Relaxed structures from a DFT study of these cases:
- an O vacancy with added 2 H near the interface of amorphous Al2O3 on β-Ga2O3(-201)
- an O vacancy near the interface of amorphous Al2O3 on β-Ga2O3(-201)

They can include metastable forms and reference structures, such as a clean host or a free molecule. Learned potentials proposed many of the starting structures, and made any amorphous part.

A periodic cell (Al48Ga60H2O161, charge +3, net moment 1 μB), relaxed in r2SCAN:
271
Lattice="10.5862 0 0 0.3246 10.5813 0 0 0 25.3893" pbc="T T T"
Al 0.462 9.916 0.029
Ga 5.958 8.663 0.119
Ga 3.681 6.647 0.247
Ga 7.827 0.132 0.433
Ga 9.884 2.239 0.35
Ga 1.72 4.222 0.424
O 3.404 4.84 0.802
O 5.449 6.93 0.775
O 1.014 2.641 1.016
O 7.621 9.04 0.982
O 0.433 5.495 1.051
O 4.771 9.95 1.087
O 9.593 0.457 1.154
O 6.192 4.016 1.196
O 8.404 6.11 1.157
O 6.667 1.427 1.271
O 3.876 1.891 1.267
O 8.755 3.367 1.348
O 2.599 7.695 1.267
O 10.489 8.483 1.294
O 1.849 10.42 1.302
Ga 6.443 5.874 2.038
Ga 4.337 3.756 2.112
Ga 2.078 1.595 2.235
Ga 1.04 7.177 2.247
Ga 8.693 8.011 2.187
Ga 3.204 9.266 2.181
Ga 5.059 0.787 2.461
Ga 7.265 2.888 2.534
Ga 9.363 4.94 2.485
Ga 10.845 10.103 2.628
O 4.931 5.306 3.139
O 7.12 7.352 3.141
O 2.748 3.211 3.151
O 3.314 0.364 3.307
O 9.898 6.705 3.253
O 5.504 2.51 3.355
O 7.67 4.623 3.37
O 2.073 6.025 3.421
O 4.291 8.176 3.407
O 1.491 8.825 3.403
O 9.257 9.44 3.437
O 0.627 1.073 3.47
O 10.518 3.905 3.531
O 6.469 10.236 3.497
O 8.34 1.748 3.599
Ga 3.778 6.492 3.972
Ga 5.987 8.521 4.02
Ga 1.646 4.357 4.068
Ga 7.8 0.086 4.167
Ga 10.018 2.252 4.166
Ga 9.761 6.875 5.132
Ga 3.198 0.51 5.168
Ga 5.383 2.639 5.219
Ga 7.568 4.761 5.225
Ga 1.385 8.948 5.25
O 4.902 0.946 5.724
O 9.277 5.198 5.726
O 0.853 7.274 5.745
O 7.085 3.072 5.761
O 3.069 9.423 5.76
O 4.226 3.838 5.943
O 1.49 4.48 5.933
O 6.413 5.958 5.944
O 3.666 6.603 5.873
O 8.614 8.051 5.945
O 5.866 8.705 5.9
O 7.694 0.255 6.005
O 2.066 1.709 5.968
O 9.879 2.385 6.008
O 10.799 10.164 5.982
Ga 4.855 5.379 6.939
Ga 4.103 8.347 6.947
Ga 0.512 1.127 6.989
Ga 8.114 2.02 7.024
Ga 2.683 3.248 6.97
Ga 10.298 4.138 6.991
Ga 1.903 6.23 6.958
Ga 7.058 7.485 6.951
Ga 9.242 9.581 6.983
Ga 6.261 10.477 6.979
O 9.327 0.772 8.017
O 6.557 1.436 8.026
O 0.928 2.895 8.001
O 8.743 3.563 8.031
O 3.109 5.017 7.984
O 0.358 5.65 8.018
O 5.284 7.121 7.973
O 2.534 7.772 7.972
O 7.469 9.225 7.99
O 4.726 9.884 7.996
O 1.54 0.072 8.244
O 3.723 2.196 8.221
O 5.891 4.324 8.22
O 8.083 6.428 8.224
O 10.269 8.53 8.239
Ga 3.247 0.506 8.76
Ga 5.408 2.646 8.784
Ga 7.58 4.759 8.79
Ga 9.783 6.846 8.781
Ga 1.389 8.958 8.771
Ga 0.809 3.038 9.847
Ga 2.988 5.153 9.84
Ga 5.174 7.257 9.826
Ga 7.36 9.362 9.837
Ga 9.214 0.901 9.863
O 2.496 3.482 10.435
O 4.67 5.599 10.444
O 6.856 7.696 10.437
O 0.303 1.376 10.462
O 9.034 9.814 10.456
O 3.136 0.649 10.635
O 4.012 8.443 10.614
O 1.258 9.099 10.645
O 6.211 10.564 10.635
O 8.072 2.091 10.692
O 5.312 2.777 10.663
O 10.239 4.215 10.668
O 7.482 4.881 10.672
O 1.837 6.34 10.658
O 9.67 6.977 10.662
Ga 1.367 0.279 11.629
Ga 6.491 1.52 11.641
Ga 2.468 7.873 11.642
Ga 4.648 9.979 11.603
Ga 3.547 2.416 11.659
Ga 8.681 3.653 11.653
Ga 5.701 4.536 11.677
Ga 0.284 5.762 11.657
Ga 7.895 6.625 11.666
Ga 10.1 8.736 11.66
O 4.757 1.186 12.725
O 2.004 1.806 12.67
O 4.155 3.954 12.701
O 6.344 6.058 12.711
O 8.552 8.141 12.687
O 2.891 9.62 12.669
O 10.713 10.297 12.667
O 6.928 3.306 12.757
O 9.109 5.402 12.775
O 0.692 7.541 12.778
O 7.505 0.472 12.919
O 1.295 4.707 12.889
O 5.667 8.926 12.855
O 9.666 2.659 12.988
O 3.459 6.857 12.951
Ga 9.224 0.923 13.357
Ga 0.841 3.014 13.37
Ga 5.167 7.259 13.434
Ga 7.373 9.333 13.352
Ga 2.982 5.16 13.455
Al 2.814 9.743 14.424
Al 4.681 1.222 14.504
Al 6.732 3.415 14.496
Al 9.133 5.625 14.528
Al 0.588 7.667 14.57
O 4.462 10.182 14.98
O 6.308 1.781 15.082
O 10.751 6.011 15.124
O 1.33 0.261 15.177
O 9.093 1.033 15.249
O 0.806 2.918 15.236
O 8.399 4.006 15.241
O 2.179 8.251 15.151
O 7.281 9.445 15.232
O 5.644 4.598 15.262
O 2.875 5.091 15.279
O 7.993 6.705 15.338
O 5.299 7.392 15.296
O 3.579 2.342 15.357
O 10.003 8.777 15.397
Al 7.296 0.525 15.996
Al 1.971 1.73 16.001
Al 6.396 6.163 16.005
Al 4.046 3.948 16.114
H 8.085 4.293 16.143
Al 5.54 9.026 16.141
Al 10.579 10.353 16.152
Al 9.884 2.669 16.265
Al 1.359 5.18 16.435
Al 8.479 8.249 16.378
Al 2.364 8.285 16.943
O 5.709 0.052 17.103
O 0.162 1.349 17.174
O 10.451 4.197 17.196
O 8.711 10.257 17.245
O 6.727 8.007 17.318
O 3.964 9.025 17.265
O 2.558 4.104 17.407
O 7.016 5.253 17.422
O 1.52 6.779 17.357
O 2.674 1.022 17.547
O 1.066 9.438 17.456
O 5.026 3.636 17.688
O 9.336 7.232 17.688
Al 4.134 0.097 17.914
Al 1.166 0.395 18.275
Al 8.313 5.969 18.403
Al 6.697 3.719 18.606
Al 7.645 0.424 18.738
Al 3.696 4.132 18.726
Al 0.341 7.477 18.687
Al 10.214 4.102 18.944
O 6.618 1.886 19.041
O 8.464 4.265 19.074
Al 6.591 8.219 19.104
O 3.99 5.618 19.602
O 10.647 5.782 19.554
O 2.028 7.956 19.624
O 4.383 0.436 19.668
O 7.495 6.799 19.729
O 4.89 8.325 19.713
O 7.539 9.58 19.715
O 1.078 0.186 19.945
O 8.972 0.955 19.9
O 0.465 2.888 19.892
O 10.229 8.64 19.913
O 3.451 2.923 20.003
Al 3.514 7.211 20.136
Al 5.16 2.086 20.187
O 5.858 3.917 20.271
H 8.45 1.563 20.457
Al 4.394 9.7 20.795
Al 1.933 3.092 20.858
Al 1.174 9.102 20.876
Al 10.607 1.292 20.968
Al 8.983 9.477 20.973
Al 5.038 5.315 21.162
Al 0.309 5.828 21.312
Al 7.976 6.457 21.417
O 1.674 4.69 21.659
O 9.235 5.221 21.848
O 4.069 6.83 21.786
O 2.89 9.428 21.75
O 5.505 1.642 21.912
O 10.538 10.255 21.876
O 1.56 1.822 21.974
O 6.373 6.2 22.026
O 0.875 7.351 21.988
O 8.619 7.988 21.984
O 5.538 9.353 22.07
O 9.447 2.202 22.191
O 8.117 10.579 22.253
O 4.337 4.286 22.51
Al 6.144 0.117 22.733
Al 5.468 7.634 22.821
Al 8.887 3.727 22.918
Al 5.575 3.099 22.967
Al 2.729 4.779 23.116
Al 9.227 0.64 23.236
O 7.173 3.699 23.482
Al 3.101 9.413 23.562
Al 1.751 1.729 23.717
Al 0.999 7.354 23.737
Al 8.617 8.22 23.761
O 6.893 7.917 23.98
O 3.072 0.535 24.092
O 2.151 3.423 24.108
O 2.26 6.139 24.164
O 9.888 6.995 24.244
O 4.272 8.17 24.164
O 1.518 8.952 24.238
O 0.226 1.021 24.323
O 9.773 4.11 24.4
O 9.403 9.705 24.368
O 5.274 2.403 24.519
O 6.2 10.504 24.473
O 8.25 1.644 24.645
Al 4.485 0.912 25.211
Al 6.867 2.852 25.262
Al 9.608 5.614 25.313

A periodic cell (Al48Ga60H2O161, charge +2), relaxed in r2SCAN:
271
Lattice="10.5862 0 0 0.3246 10.5813 0 0 0 25.3893" pbc="T T T"
Al 0.45 9.927 0.039
Ga 5.953 8.679 0.14
Ga 3.667 6.651 0.236
Ga 7.819 0.143 0.439
Ga 9.87 2.246 0.367
Ga 1.686 4.224 0.463
O 3.376 4.847 0.814
O 5.437 6.939 0.783
O 7.603 9.064 1.023
O 0.982 2.655 1.08
O 0.399 5.507 1.078
O 4.753 9.954 1.103
O 9.581 0.465 1.18
O 3.873 1.909 1.247
O 6.197 4.017 1.165
O 8.383 6.131 1.168
O 6.645 1.436 1.26
O 2.596 7.696 1.28
O 10.481 8.49 1.308
O 1.839 10.426 1.314
O 8.799 3.387 1.402
Ga 6.45 5.882 2.026
Ga 4.335 3.76 2.096
Ga 2.073 1.597 2.243
Ga 8.685 8.021 2.194
Ga 3.203 9.272 2.175
Ga 1.034 7.184 2.252
Ga 5.06 0.792 2.431
Ga 7.265 2.899 2.494
Ga 9.375 4.945 2.49
Ga 10.839 10.109 2.638
O 4.934 5.308 3.13
O 2.756 3.211 3.161
O 7.115 7.358 3.155
O 3.312 0.381 3.303
O 5.502 2.522 3.34
O 9.894 6.714 3.263
O 7.663 4.634 3.365
O 2.071 6.03 3.43
O 4.284 8.186 3.417
O 1.488 8.829 3.41
O 0.624 1.073 3.492
O 9.254 9.444 3.456
O 6.455 10.252 3.506
O 8.325 1.762 3.6
O 10.519 3.924 3.569
Ga 3.782 6.494 3.962
Ga 5.983 8.533 4.017
Ga 1.656 4.358 4.074
Ga 7.791 0.099 4.16
Ga 10.007 2.261 4.156
Ga 9.762 6.881 5.135
Ga 3.201 0.52 5.16
Ga 5.385 2.647 5.199
Ga 7.566 4.767 5.214
Ga 1.39 8.952 5.251
O 4.901 0.959 5.726
O 9.27 5.207 5.736
O 7.08 3.082 5.763
O 0.855 7.28 5.751
O 3.072 9.434 5.761
O 4.232 3.843 5.942
O 1.498 4.489 5.94
O 6.416 5.963 5.947
O 3.672 6.607 5.87
O 5.869 8.71 5.901
O 7.694 0.26 6.002
O 2.071 1.716 5.968
O 9.876 2.39 6.005
O 8.617 8.055 5.953
O 10.802 10.166 5.986
Ga 4.861 5.384 6.938
Ga 4.109 8.351 6.941
Ga 0.513 1.135 6.98
Ga 8.116 2.027 7.017
Ga 2.689 3.255 6.968
Ga 10.298 4.144 6.987
Ga 1.909 6.234 6.957
Ga 7.062 7.488 6.952
Ga 9.243 9.587 6.981
Ga 6.265 10.482 6.973
O 9.329 0.776 8.01
O 6.561 1.44 8.021
O 0.93 2.901 7.994
O 8.745 3.568 8.031
O 3.118 5.025 7.987
O 0.362 5.655 8.017
O 5.29 7.125 7.976
O 2.54 7.778 7.967
O 7.472 9.227 7.991
O 4.731 9.888 7.989
O 1.544 0.076 8.232
O 3.728 2.203 8.219
O 5.896 4.331 8.222
O 8.086 6.433 8.229
O 10.272 8.533 8.236
Ga 3.251 0.51 8.743
Ga 5.416 2.651 8.778
Ga 7.585 4.764 8.797
Ga 9.787 6.85 8.781
Ga 1.392 8.964 8.761
Ga 0.809 3.047 9.838
Ga 2.998 5.159 9.845
Ga 5.189 7.253 9.831
Ga 7.371 9.358 9.84
Ga 9.218 0.909 9.855
O 0.317 1.374 10.439
O 2.5 3.484 10.425
O 6.868 7.693 10.449
O 9.046 9.819 10.447
O 4.681 5.598 10.456
O 3.147 0.644 10.614
O 10.24 4.232 10.645
O 4.024 8.441 10.611
O 1.266 9.105 10.633
O 6.221 10.565 10.624
O 8.07 2.104 10.661
O 5.322 2.778 10.656
O 7.484 4.891 10.679
O 1.843 6.349 10.653
O 9.675 6.989 10.66
Ga 1.375 0.277 11.61
Ga 6.506 1.524 11.631
Ga 3.567 2.412 11.632
Ga 8.689 3.658 11.649
Ga 2.471 7.881 11.636
Ga 4.657 9.984 11.591
Ga 5.72 4.53 11.702
Ga 0.279 5.775 11.655
Ga 7.908 6.624 11.696
Ga 10.103 8.742 11.656
O 2.039 1.792 12.644
O 4.768 1.179 12.704
O 4.157 3.951 12.683
O 6.347 6.06 12.733
O 8.555 8.156 12.685
O 2.894 9.62 12.658
O 10.725 10.293 12.662
O 6.96 3.298 12.758
O 9.13 5.405 12.778
O 0.695 7.551 12.773
O 5.674 8.933 12.848
O 7.525 0.465 12.887
O 9.727 2.61 12.881
O 1.31 4.714 12.857
O 3.462 6.87 12.949
Ga 9.234 0.919 13.348
Ga 0.873 3.011 13.302
Ga 2.991 5.165 13.426
Ga 5.166 7.277 13.43
Ga 7.376 9.343 13.356
Al 2.8 9.75 14.414
Al 4.692 1.221 14.482
Al 6.927 3.363 14.535
Al 9.172 5.492 14.576
Al 0.564 7.677 14.569
O 6.323 1.749 15.035
O 4.455 10.179 14.961
O 1.306 0.273 15.149
O 8.591 3.862 15.144
O 0.202 6.011 15.116
O 9.066 1.077 15.227
O 0.859 2.936 15.157
O 2.92 5.084 15.247
O 2.155 8.271 15.158
O 7.269 9.444 15.234
O 5.711 4.498 15.265
O 8.024 6.652 15.313
O 5.329 7.37 15.298
O 3.588 2.325 15.358
O 9.977 8.791 15.402
Al 6.424 6.082 15.898
Al 7.236 0.525 16.021
Al 1.95 1.726 15.966
Al 9.875 2.808 16.07
Al 4.076 3.922 16.085
Al 5.537 9.024 16.159
Al 10.525 10.402 16.154
Al 1.416 5.225 16.419
Al 8.466 8.198 16.352
H 7.718 2.464 17.045
Al 2.322 8.356 16.958
O 5.673 0.127 17.089
O 0.083 1.446 17.12
O 10.551 4.199 17.149
O 8.707 10.332 17.224
O 1.514 6.819 17.349
O 6.76 8.086 17.329
O 3.947 9.063 17.253
O 2.701 4.207 17.405
O 6.899 5.333 17.424
O 1.033 9.525 17.443
O 2.612 1.069 17.542
O 9.321 7.206 17.687
O 5.114 3.467 17.753
Al 4.087 0.142 17.898
Al 6.92 3.584 18.034
Al 1.068 0.495 18.288
Al 8.245 5.97 18.378
Al 3.794 4.128 18.746
Al 0.339 7.432 18.711
Al 7.839 0.319 18.825
Al 10.244 4.105 18.88
O 8.469 4.223 18.899
Al 6.592 8.21 19.114
O 6.784 1.921 19.294
O 10.662 5.749 19.547
O 4.397 0.464 19.648
O 2.071 7.907 19.623
O 4.163 5.572 19.66
O 7.482 6.774 19.739
O 4.893 8.343 19.694
O 7.535 9.545 19.736
O 0.447 2.87 19.839
O 9.106 0.706 19.9
O 10.272 8.594 19.925
O 1.142 0.183 19.95
H 7.401 2.2 20.003
O 3.424 2.942 20.007
Al 3.576 7.181 20.13
Al 5.061 2.081 20.331
Al 4.414 9.714 20.797
Al 10.512 1.262 20.928
Al 1.884 3.082 20.852
O 5.794 3.693 20.919
Al 1.215 9.107 20.864
Al 9.047 9.558 20.955
Al 5.012 5.296 21.34
Al 0.295 5.826 21.313
Al 7.969 6.49 21.433
O 1.637 4.67 21.674
O 9.216 5.224 21.828
O 4.071 6.856 21.802
O 2.91 9.434 21.756
O 10.579 10.233 21.923
O 5.362 1.469 21.979
O 1.532 1.821 21.966
O 0.882 7.333 21.996
O 8.632 8.02 21.97
O 6.383 6.224 22.08
O 5.553 9.305 22.064
O 9.456 2.209 22.216
O 8.121 10.573 22.3
O 4.262 4.374 22.726
Al 6.142 0.057 22.765
Al 5.586 3.123 22.799
Al 5.463 7.64 22.846
Al 8.878 3.73 22.919
Al 9.23 0.654 23.245
Al 2.632 4.758 23.183
O 7.172 3.693 23.483
Al 3.086 9.412 23.566
Al 1.719 1.718 23.701
Al 0.97 7.367 23.741
Al 8.611 8.258 23.738
O 6.895 7.947 24
O 3.042 0.533 24.099
O 2.048 3.406 24.153
O 2.194 6.139 24.207
O 9.861 7.018 24.25
O 4.253 8.165 24.181
O 1.506 8.956 24.251
O 0.212 1.024 24.355
O 5.26 2.406 24.421
O 9.748 4.139 24.408
O 9.393 9.721 24.399
O 6.179 10.488 24.505
O 8.246 1.663 24.672
Al 4.472 0.957 25.166
Al 6.809 2.868 25.174
Al 9.581 5.638 25.317

A periodic cell (Al48Ga60H2O161, charge +4), relaxed in r2SCAN:
271
Lattice="10.5862 0 0 0.3246 10.5813 0 0 0 25.3893" pbc="T T T"
Al 0.455 9.905 0.034
Ga 5.949 8.658 0.131
Ga 3.673 6.64 0.249
Ga 7.819 0.129 0.441
Ga 9.876 2.23 0.363
Ga 1.712 4.213 0.437
O 3.398 4.833 0.793
O 5.44 6.925 0.776
O 1.009 2.628 1.016
O 7.62 9.03 0.977
O 0.428 5.489 1.057
O 4.765 9.944 1.086
O 9.586 0.451 1.155
O 6.188 4.011 1.194
O 8.399 6.109 1.161
O 6.661 1.425 1.269
O 3.872 1.885 1.266
O 2.593 7.693 1.264
O 10.483 8.478 1.294
O 1.844 10.414 1.3
O 8.755 3.365 1.354
Ga 6.44 5.872 2.037
Ga 4.333 3.754 2.111
Ga 2.075 1.589 2.238
Ga 1.037 7.172 2.247
Ga 8.69 8.007 2.192
Ga 3.199 9.26 2.182
Ga 5.055 0.785 2.461
Ga 7.263 2.887 2.535
Ga 9.362 4.937 2.49
Ga 10.842 10.099 2.631
O 2.744 3.209 3.146
O 4.928 5.302 3.136
O 7.116 7.349 3.141
O 3.313 0.36 3.307
O 9.898 6.702 3.255
O 5.503 2.508 3.355
O 7.668 4.62 3.372
O 2.072 6.024 3.423
O 4.288 8.174 3.408
O 1.491 8.821 3.403
O 9.255 9.437 3.439
O 0.625 1.069 3.472
O 10.517 3.902 3.536
O 6.467 10.234 3.496
O 8.337 1.747 3.601
Ga 3.778 6.489 3.97
Ga 5.985 8.52 4.018
Ga 1.647 4.355 4.066
Ga 7.798 0.085 4.167
Ga 10.016 2.249 4.165
Ga 9.769 6.871 5.132
Ga 3.207 0.506 5.167
Ga 5.392 2.635 5.218
Ga 7.575 4.756 5.225
Ga 1.395 8.943 5.247
O 4.909 0.944 5.73
O 9.281 5.196 5.733
O 7.09 3.069 5.769
O 0.859 7.273 5.752
O 3.075 9.422 5.766
O 4.236 3.835 5.943
O 1.497 4.478 5.933
O 6.422 5.953 5.947
O 3.673 6.601 5.873
O 8.625 8.046 5.95
O 5.875 8.702 5.901
O 7.702 0.252 6.007
O 2.078 1.704 5.969
O 9.886 2.381 6.01
O 10.81 10.158 5.986
Ga 4.864 5.376 6.934
Ga 7.067 7.481 6.946
Ga 4.113 8.344 6.943
Ga 0.524 1.124 6.982
Ga 8.125 2.016 7.024
Ga 2.695 3.246 6.962
Ga 10.307 4.135 6.988
Ga 1.913 6.227 6.955
Ga 9.252 9.577 6.978
Ga 6.272 10.473 6.978
O 9.339 0.768 8.019
O 6.571 1.429 8.037
O 0.942 2.892 7.996
O 8.756 3.557 8.041
O 3.121 5.016 7.982
O 0.369 5.646 8.022
O 5.296 7.118 7.972
O 2.547 7.769 7.976
O 7.481 9.221 7.991
O 4.741 9.878 8.001
O 3.73 2.2 8.23
O 5.895 4.326 8.228
O 8.086 6.43 8.234
O 1.547 0.077 8.253
O 10.273 8.533 8.25
Ga 3.261 0.504 8.748
Ga 5.42 2.643 8.779
Ga 7.589 4.756 8.782
Ga 9.792 6.843 8.771
Ga 1.398 8.958 8.759
Ga 0.834 3.038 9.832
Ga 3.008 5.156 9.832
Ga 5.196 7.254 9.818
Ga 7.381 9.36 9.832
Ga 9.238 0.898 9.858
O 2.512 3.491 10.447
O 0.32 1.386 10.475
O 4.684 5.603 10.456
O 6.87 7.701 10.451
O 9.046 9.82 10.476
O 3.169 0.648 10.63
O 1.861 6.353 10.648
O 4.043 8.442 10.621
O 1.273 9.105 10.642
O 8.108 2.079 10.72
O 5.34 2.774 10.669
O 10.271 4.217 10.666
O 7.495 4.872 10.675
O 9.679 6.974 10.663
O 6.248 10.559 10.66
Ga 1.393 0.274 11.611
Ga 6.521 1.515 11.65
Ga 3.583 2.414 11.64
Ga 8.711 3.658 11.638
Ga 0.311 5.774 11.63
Ga 2.49 7.881 11.627
Ga 4.674 9.977 11.596
Ga 5.721 4.533 11.676
Ga 7.911 6.623 11.661
Ga 10.117 8.741 11.656
O 4.792 1.188 12.738
O 2.052 1.793 12.661
O 4.176 3.955 12.708
O 6.363 6.053 12.716
O 8.576 8.13 12.709
O 2.904 9.621 12.661
O 10.735 10.303 12.683
O 6.956 3.287 12.778
O 9.113 5.378 12.769
O 0.691 7.548 12.772
O 1.32 4.744 12.885
O 5.691 8.938 12.876
O 7.531 0.487 12.974
O 9.708 2.697 12.997
O 3.47 6.88 12.956
Ga 9.26 0.955 13.35
Ga 0.903 3.03 13.294
Ga 7.403 9.338 13.348
Ga 3.011 5.178 13.448
Ga 5.185 7.264 13.412
Al 2.795 9.748 14.41
Al 4.677 1.198 14.503
Al 6.749 3.357 14.504
Al 9.154 5.565 14.504
Al 0.55 7.692 14.553
O 4.447 10.156 14.973
O 6.313 1.747 15.15
O 10.74 6.023 15.116
O 1.346 0.298 15.176
O 9.219 1.17 15.234
O 0.941 2.989 15.176
O 2.127 8.275 15.15
O 8.44 3.904 15.336
O 5.673 4.547 15.258
O 2.911 5.123 15.283
O 7.979 6.612 15.304
O 5.29 7.346 15.294
O 7.294 9.383 15.258
O 3.622 2.338 15.372
O 9.957 8.813 15.417
Al 2.021 1.75 16.007
Al 6.373 6.103 15.983
Al 7.094 0.414 16.078
Al 10.024 2.703 16.079
Al 4.051 3.955 16.105
Al 10.587 10.427 16.118
H 8.113 4.309 16.19
Al 5.464 8.958 16.156
Al 8.45 8.113 16.291
Al 1.363 5.188 16.402
Al 2.291 8.305 16.943
O 10.413 4.173 17.144
O 5.934 10.57 17.086
O 0.178 1.446 17.158
O 8.319 0.062 17.294
O 1.474 6.783 17.346
O 6.732 7.995 17.312
O 3.906 8.986 17.266
O 2.513 4.085 17.388
O 7.028 5.241 17.416
O 1.018 9.501 17.435
O 2.665 1.02 17.558
O 4.996 3.704 17.692
O 9.313 7.221 17.659
Al 4.076 0.045 17.944
Al 1.129 0.449 18.274
Al 8.333 5.944 18.417
Al 6.63 3.783 18.649
Al 3.639 4.151 18.717
Al 0.31 7.462 18.691
Al 7.639 0.501 18.859
Al 10.214 4.062 18.907
O 6.566 1.933 18.978
O 8.452 4.195 19.012
Al 6.609 8.218 19.104
O 10.586 5.762 19.528
O 3.951 5.626 19.598
O 2.005 7.96 19.595
O 4.372 0.435 19.675
O 7.504 6.781 19.73
O 4.894 8.339 19.693
O 7.553 9.589 19.722
O 1.05 0.186 19.936
O 8.959 1.064 19.945
O 0.477 2.883 19.875
O 10.203 8.628 19.909
O 3.434 2.929 19.988
Al 3.501 7.23 20.117
Al 5.123 2.097 20.184
O 5.835 3.94 20.291
H 8.489 1.64 20.581
Al 4.394 9.698 20.807
Al 1.926 3.09 20.866
Al 1.16 9.098 20.867
Al 10.606 1.289 20.987
Al 8.977 9.447 21.012
Al 4.999 5.334 21.175
Al 0.281 5.813 21.301
Al 7.954 6.449 21.437
O 1.652 4.686 21.652
O 2.878 9.422 21.737
O 9.211 5.205 21.836
O 4.057 6.856 21.767
O 5.501 1.652 21.896
O 10.524 10.244 21.869
O 1.555 1.815 21.975
O 6.348 6.203 22.029
O 0.854 7.339 21.967
O 8.602 7.974 22.006
O 5.54 9.356 22.07
O 7.785 0.003 22.25
O 9.447 2.203 22.206
O 4.308 4.289 22.508
Al 6.138 0.125 22.74
Al 5.455 7.641 22.83
Al 8.874 3.723 22.934
Al 5.557 3.107 22.968
Al 2.699 4.771 23.125
Al 9.216 0.638 23.253
O 7.157 3.699 23.479
Al 3.085 9.406 23.561
Al 1.74 1.721 23.726
Al 0.983 7.348 23.723
Al 8.601 8.209 23.791
O 6.876 7.912 23.987
O 3.063 0.527 24.087
O 2.131 3.416 24.11
O 2.244 6.139 24.154
O 9.878 6.986 24.243
O 4.256 8.168 24.159
O 1.5 8.946 24.225
O 0.215 1.011 24.322
O 9.765 4.112 24.402
O 9.391 9.7 24.367
O 5.26 2.396 24.511
O 6.193 10.502 24.474
O 8.241 1.643 24.646
Al 4.474 0.904 25.212
Al 6.851 2.845 25.263
Al 9.604 5.61 25.321
